Task: estimate the DFT (r2SCAN) result for a free-standing (001) nanofilm (thickness 0.59 nm) of TaAs [I41md] (4-atomic-layer slab, asymmetric termination, ordered O adsorption on the Ta-terminated top side at a coverage of 8.4 × 10¹⁴ atoms/cm²).
Answer: O height above the topmost atom of the film 1.00 Å and d_min(O_ads–Ta) 1.99 Å

Task: estimate the DFT (r2SCAN) result for a free-standing (111) nanofilm (thickness 1.12 nm) of RuAl [Pm-3m] (13 atomic layers, Al-terminated on both sides, ordered O adlayer of 6.5 atoms/nm² on the top surface).
Answer: O height above the topmost atom of the film 0.92 Å, d_min(O_ads–Al) 1.73 Å and d_min(O_ads–Ru) 1.95 Å